According to r2SCAN+D4+SOC, a S-for-O substitution (site 2 of 3) in NO3Br [P2_12_12_1] (S doping level: 8.33%) has a theoretical widest gap in the density of states around E_F of 2.329 eV and a theoretical gap between the highest occupied and lowest unoccupied levels of 2.329 eV. According to v2-sregTM, a neutral Sb-on-Pt antisite (site 2 of 5) in SrPt5Sb [P-1] (supercell of 42 atoms) has a mean density of states in a window of roughly ±0.4 eV centred on E_F of 0.591 states/eV per atom. According to vdW-DF-C09, a (101)-oriented surface of AuAg2S2 [I4/mmm] (10.8 Å thin film) has a mean density of states in a window of roughly ±0.2 eV centred on E_F of 0.284 states/eV per atom. According to mBEEF, CuGaTe2 [P3m1] (remark: doubtful: it includes the strain energy of another functional's geometry) has an enthalpy of formation of -0.27 eV/atom. Experiment gives CuGaTe2 (I-42d) a formation enthalpy of -168.2 kJ/mol. At the r2SCAN level, a Si-for-Ga substitution in Sc3Ga [Pm-3m] (Si doping level: 12.5%) shows a mean density of states in a window of roughly ±0.4 eV centred on E_F of 1.334 states/eV per atom. At the PBEsol level, the (11-20) surface of NiCu3 [P-6m2] (3.7 Å film) shows a mean density of states in a window of roughly ±0.2 eV centred on E_F of 0.657 states/eV per atom, a spin polarization ratio near the Fermi energy of -39.78 % and a maximum local spin moment of 0.636 μ_B. At the HSE06 level, TiIrPt [P6_3/mmc] (remark: doubtful: it includes the strain energy of another functional's geometry) shows an enthalpy of formation of -0.91 eV/atom. At the optB88-vdW level, Pd3AuSb8 [R-3] (remark: doubtful: it includes the strain energy of another functional's geometry) shows an enthalpy of formation of -0.15 eV/atom.